Computed values

P diffusion along the coincidence interface of Cu(111) with bcc Ta(110), commensurate 14:10 supercell, rotated 10.2°, with Ta strained 3.1%/-2.7% by RPBE (remark: the same calculation in r2SCAN missed its lab check; an idealized interface) => substitutional phosphorus energy relative to the most stable phosphorus state there 0.45 eV, relative stability of the P_Cu–V_Cu pair (energy above the most stable P state there) 0.75 eV, energy of the P interstitial/interstitialcy relative to the lowest-energy P configuration there 0.00 eV